| Crystal | Symmetry | Case | Functional | Result |
|---|---|---|---|---|
| orthorhombic MoPt2 | Immm, orthorhombic | - | GGA-PBEsol | resistivity of a square wire of width 8 nm at room temperature 13.4 μΩ cm |
| hexagonal ScHfInN | P-6m2, hexagonal | - | GGA-PBEsol | resistivity of a square wire of width 8 nm at room temperature 16.1 μΩ cm |
| tetragonal Sc2CdC | P4/nmm, tetragonal | - | GGA-PBEsol | resistivity of a square wire of width 8 nm at room temperature 43.7 μΩ cm |
| tetragonal Sc2CuN | P4/nmm, tetragonal | - | GGA-PBEsol | resistivity of a square wire of width 8 nm at room temperature 24.6 μΩ cm |
| monoclinic Ti4Be5Si3 | P2/m, monoclinic | - | GGA-PBEsol | resistivity of a square wire of width 8 nm at room temperature 31.0 μΩ cm |
| tetragonal RuB | I4_1md, tetragonal | - | r²SCAN | resistivity of a square wire of width 8 nm at room temperature 39.8 μΩ cm; electron transport relaxation time τtr at room temperature (Drude model, r2SCAN, incl. any SOC correction) 7.8 fs; phonon-limited resistivity at 77 K from the Ziman formula (r2SCAN, including any spin-orbit correction) 2.40 μΩ cm; bare plasma frequency from the r2SCAN functional, after any correction for spin-orbit effects 4.71 eV; r2SCAN phonon-limited temperature coefficient of resistivity α at room temperature with any correction for spin-orbit coupling 0.432 % per K; ρ_max/ρ_min over directions (r2SCAN, SOC-corrected where applicable) 1.29 |
| hexagonal PtTe | P6_3mc, hexagonal | - | GGA-PBEsol | resistivity of a square wire of width 8 nm at room temperature 29.0 μΩ cm |
| hexagonal Ni3GaTe2 | P6_3/mmc, hexagonal | - | GGA-PBEsol | resistivity of a square wire of width 8 nm at room temperature 26.9 μΩ cm |
| rhombohedral CaLa2Si2S2 | R-3m, rhombohedral | - | GGA-PBEsol | resistivity of a square wire of width 8 nm at room temperature 33.2 μΩ cm |
| Mg2TiAlB8 | P6/mmm | - | GGA-PBEsol | resistivity of a square wire of width 8 nm at room temperature 16.6 μΩ cm |
| rhombohedral V2Mo3 | R-3m, rhombohedral | spin-orbit: if heavy | r²SCAN | resistivity of a square wire of width 8 nm at room temperature 16.4 μΩ cm |
| MgHf2N3 | C2/m | - | GGA-PBEsol | resistivity of a square wire of width 8 nm at room temperature 38.4 μΩ cm |